Crystal  Space group  Method  Refractive index  Birefringence  experiment
LiSnP  R3m  r²SCAN, of the electrons alone  2.918  0.694  -
calcium metaborate  C2  r²SCAN, of the electrons alone, at long wavelengths  1.654  0.146  -
potassium borohydride  P6_3mc  r²SCAN, of the electrons alone, at long wavelengths  1.437  0.003  KBH4 (Fm-3m): refractive index = 1.49 (at 589 nm)
barium zincate  P3_121  r²SCAN, of the electrons alone, at long wavelengths  1.970  0.012  -
K2NaBF6  Fm-3m  r²SCAN, of the electrons alone, at long wavelengths  1.438  0.000  -
Ca2MgAsN  Ima2  r²SCAN, of the electrons alone, at long wavelengths  2.785  0.075  -
InSn2I5  I4/mcm  r²SCAN, of the electrons alone  2.812  0.246  -
CsClF  I4/mmm  HSE06, of the electrons alone, at long wavelengths  1.554  0.301  -